Computed values

## tetragonal V₄K₃CsN₈ (P4̄m2, #115)
r²SCAN results
remark: doubtful
hole eff. mass (directional harmonic avg.): 0.296 mₑ

## tetragonal Al₄PdPt₃Sr₂ (P4̄m2, #115), neutral Al on the Pt site (Al_Pt) (4-fold site), 30-atom cell
LDA results
D(E) averaged from about 0.4 eV below to about 0.4 eV above E_F: 0.500 states/eV per atom

## rhombohedral CrCsSe₂(112̄0) surface (R3̄m, #166), 7.7 Å film
r²SCAN results
surface energy: 0.37 J/m^2

## rhombohedral NiLa₂Ba₂Te₂O₁₂ (R3̄, #148), neutral O vacancy (V_O) (next to 1 Te), 38-atom cell
BEEF-vdW results
total spin magnetic moment of the cell: 4.004 Bohr magnetons
largest single-site spin moment (m_max): 1.572 Bohr magnetons

## MnPt8 (I4/mmm), Co substituting for Pt (next to 1 Mn and 11 Pt), 1 in 24
r2SCAN+rVV10 results
remark: doubtful: it includes the strain energy of another functional's geometry
energy of substitution: -0.11 eV

## V4Ru3Co (P4/mmm)
MACE-MPA-0 (machine-learned potential) results
elastic constant C11: 233.3 GPa
elastic constant C12: 249.6 GPa
elastic constant C13: 176.5 GPa
elastic constant C33: 305.1 GPa
elastic constant C44: 93.18 GPa

## rhombohedral Al₃GaAs₄ (R3m, #160), neutral As vacancy (V_As) (site 6 of 8), 48-atom cell, from the pure elements
LDA results
remark: doubtful: it includes the strain energy of another functional's geometry
ΔE_f: 4.11 eV

## tetragonal WV₂ (I4/mmm, #139), neutral O at an interstitial site (Oᵢ), 27-atom cell, V-rich
r2SCAN+D3(BJ)-ATM results
ΔE_f: -3.01 eV

## orthorhombic Al₃Mn₃SiGe₂ (Fmm2, #42)
TM results
formation energy per atom: -0.37 eV per atom

## cubic Pb₂K₂O₃ (I2₁3, #199), neutral K vacancy (V_K), 28-atom cell
r²SCAN results
remark: doubtful
total spin magnetic moment of the cell: 0.481 Bohr magnetons
largest single-site spin moment (m_max): 0.051 Bohr magnetons

## BaCuCrTe3 (P21/m), neutral Ba vacancy, 24-atom cell, from the pure elements
PET-OMat-S (machine-learned potential) results
ΔE_f: 3.43 eV

## triclinic VNCl₄ (P1̄, #2), neutral Cl on the N site (Cl_N), 36-atom cell, from the pure elements
r2SCAN+D3(BJ) results
ΔE_f: -1.09 eV

## tetragonal NbTa₂V₃C₆ (P4mm, #99), neutral Ta vacancy (Vac_Ta) (site 2 of 2), 48-atom cell
PBEsol results
D(E) averaged from about 0.4 eV below to about 0.4 eV above E_F: 0.463 states/eV per atom

## tetragonal PdRh₂Sb (I4/mmm, #139)
PBEsol results
D(E) averaged from about 0.4 eV below to about 0.4 eV above E_F: 0.945 states/eV per atom

## tetragonal Pb₂CsF₅ (I4/mmm, #139), neutral Pb vacancy (V_Pb), 32-atom cell, from the pure elements
r²SCAN results
ΔE_f: 4.29 eV

## rhombohedral TiSiC₂ (R3m, #160)
sX-LDA results
calculated E_gap: 1.40 eV

## In2AsSb (Pmc21), (110) surface, 3.9 Å film
r²SCAN results
conduction band minimum below the vacuum level: 3.58 eV

## rhombohedral Ga₂In₃N₅ (R3m, #160), neutral In vacancy (V_In) (site 1 of 3), 30-atom cell, from the pure elements
HSE06 results
remark: doubtful: it includes the strain energy of another functional's geometry
ΔE_f: 6.24 eV

## monoclinic Al₈Cu₄Zr (C2/m, #12), Ga substitutional on Al (Ga_Al) (12-fold site), 1 in 16
r²SCAN results
D(E) averaged from about 0.4 eV below to about 0.4 eV above E_F: 0.312 states/eV per atom

## orthorhombic ZnLa₂Ca(010) surface (Immm, #71), 10.8 Å film
r2SCAN+D3(BJ) results
surface energy: 0.79 J/m^2

## orthorhombic Sr₃Ba₁₂P₂Te₁₃ (Fmm2, #42), close pair
LDA results
remark: doubtful: the moment doesn't fit the electron count, so bands are partly filled on this k-mesh
total spin magnetic moment of the cell: 1.034 Bohr magnetons
largest single-site spin moment (m_max): 0.640 Bohr magnetons

## Hf4ZrCN4 (I4mm)
AM05 results
remark: doubtful
D(E) averaged from about 0.4 eV below to about 0.4 eV above E_F: 0.256 states/eV per atom

## TaSiTe (P4/nmm), sheet, 3 layers
optB88-vdW results
D(E) averaged from about 0.2 eV below to about 0.2 eV above E_F: 0.422 states/eV per atom

## monoclinic GaAgSTe(010) surface (Cc, #9), 8.4 Å film
r2SCAN+SOC results
remark: doubtful: it includes the strain energy of another functional's geometry
surface energy: 0.34 J/m^2

## monoclinic AlGaP₂ (C2, #5), Hg substitutional on Al (Hg_Al) (site 2 of 3), 1 in 9
PET-OMat-S (machine-learned potential) results
energy of substitution: 2.16 eV

## orthorhombic CrMo₄W₄(010) surface (Fmmm, #69), 18.7 Å film
HSE06 results
calculated E_gap: 0.00 eV

## cubic BiAgSr(110) surface (F4̄3m, #216), 12.5 Å film
r2SCAN+D3(BJ) results
E_vac − E_VBM: 3.63 eV

## tetragonal Al₂Ti₂Hf (P4/mbm, #127)
mBEEF results
D(E) averaged from about 0.2 eV below to about 0.2 eV above E_F: 0.996 states/eV per atom

## tetragonal CuPtZr₄ (P4/mmm, #123), neutral Pt on the Zr site (Pt_Zr) (14-fold site), 24-atom cell
HSE06 results
D(E) averaged from about 0.4 eV below to about 0.4 eV above E_F: 0.609 states/eV per atom

## MoCoNi2 (I4/mmm), (100) surface, 8.7 Å film
PET-OMat-S (machine-learned potential) results
surface energy: 2.72 J/m^2

## Ga5N2P2Sb (R3m)
HSE06 results
calculated E_gap: 0.00 eV

## ilmenite nickel titanium trioxide
LDA+U results
remark: not the ground state
calculated largest spacing between adjacent energy levels near the Fermi level: 2.705 eV
calculated energy of the lowest unoccupied state relative to the highest occupied state: 2.705 eV